Calculated properties

| Compound | Space group | System | Functional | Remark | Result |
|---|---|---|---|---|---|
| Pr<sub>2</sub>SnGe<sub>2</sub> | P4/mbm | - | r2SCAN | - | spin polarisation near the Fermi level 67.92 %; largest spin moment on one atom 2.138 μB |
| CoCuO<sub>4</sub> (100) surface | Cmmm | 9.1 Å film | PBEsol | doubtful | spin polarisation near the Fermi level -35.73 % |
| TaMo | - | (100) thin film, about 10 Å thick, with W for the outermost Ta | vdW-DF-cx | doubtful | spin polarisation near the Fermi level -7.79 %; largest spin moment on one atom 0.387 μB |
| Ni (001) surface | Fm-3m | 21.1 Å film | LDA | - | spin polarisation near the Fermi level -81.86 %; largest spin moment on one atom 0.703 μB |
| Mn<sub>2</sub>CoNi (110) surface | P4/mmm | 8.1 Å film | PBEsol | - | spin polarisation near the Fermi level 36.16 %; largest spin moment on one atom 3.281 μB |
| CrFeCoZn (110) surface | F-43m | 4.1 Å film | PBEsol | - | spin polarisation near the Fermi level 15.95 %; largest spin moment on one atom 2.600 μB |
| Cu | - | (110) thin film, about 10 Å thick, with Fe for the outermost Cu | PBEsol | - | spin polarisation near the Fermi level -56.21 %; largest spin moment on one atom 2.898 μB |
| Fe<sub>2</sub>CoNi<sub>2</sub> | Cm | Mn atom occupying a Fe lattice site (next to 2 Co, 4 Fe and 6 Ni), 25% Mn | rev-vdW-DF2 | - | spin polarisation near the Fermi level -36.33 %; net spin moment of the cell 16.52 μB; largest spin moment on one atom 2.958 μB |
| L12-ordered PtFe<sub>3</sub> (111) surface | - | 8.6 Å film | LDA | - | spin polarisation near the Fermi level -56.81 %; largest spin moment on one atom 2.772 μB |
| TiCo<sub>2</sub>Mn (110) surface | Fm-3m | 8.0 Å film | LDA | doubtful | spin polarisation near the Fermi level 13.08 % |
| Al | - | (0001) thin film, about 12 Å thick, with Co for the outermost Al | revPBE | - | spin polarisation near the Fermi level -39.34 %; largest spin moment on one atom 1.311 μB |
| YTiO<sub>3</sub> | R3c | - | optB88-vdW | doubtful: the average over energy may be far from the value at the Fermi level itself, and can even change the other way | spin polarisation near the Fermi level 76.95 % |
| half-Heusler NiMnSb | F-43m | - | PBEsol | doubtful: the average over energy may be far from the value at the Fermi level itself, and can even change the other way | spin polarisation near the Fermi level 93.46 % |
| L10 NiFe (110) surface | - | 10.5 Å film | PBE | doubtful | spin polarisation near the Fermi level -61.44 % |
| MnVO<sub>4</sub> (100) surface | Cmmm | 6.4 Å film | PBE | doubtful | spin polarisation near the Fermi level 79.99 % |
| marcasite FeTe2 | Pnnm | neutral Fe vacancy, 24-atom cell | PBE | doubtful: the smearing may have much effect on the result | spin polarisation near the Fermi level -5.83 %; net spin moment of the cell 0.737 μB; largest spin moment on one atom 0.156 μB |
| MgAg<sub>3</sub> | - | (111) thin film, about 7 Å thick, with Ti for the outermost Mg | LDA | - | spin polarisation near the Fermi level 58.55 %; largest spin moment on one atom 1.467 μB |
| Mn<sub>8</sub>Ru<sub>4</sub>Si<sub>3</sub>Ge | P-43m | - | vdW-DF | doubtful: the average over energy may be far from the value at the Fermi level itself, and can even change the other way | spin polarisation near the Fermi level 77.63 % |
| B2 CoFe (110) surface | - | 7.9 Å film | PBEsol | doubtful | spin polarisation near the Fermi level -56.53 % |
| HfAl | - | (11-20) thin film, about 8 Å thick, with Mn for the outermost Al | r2SCAN | - | spin polarisation near the Fermi level -11.89 %; largest spin moment on one atom 3.558 μB |
| MnCo<sub>3</sub> | Pm-3m | - | PBE | doubtful | spin polarisation near the Fermi level 39.76 % |
| NbCrP (001) surface | Pnma | 3.7 Å film | PBE+rVV10L | doubtful: differences from other cells or methods may come from unequal k-meshes, smearings or other settings | spin polarisation near the Fermi level -19.36 % |
| Cu3Au-type Ni<sub>3</sub>Pt | - | - | PBE | - | spin polarisation near the Fermi level -55.53 %; largest spin moment on one atom 0.719 μB; energy of mixing from Pt and Ni in the Fm-3m structure -71.89 meV/atom |
| CoPt | - | (110) thin film, about 11 Å thick | PBE | doubtful | spin polarisation near the Fermi level -74.08 % |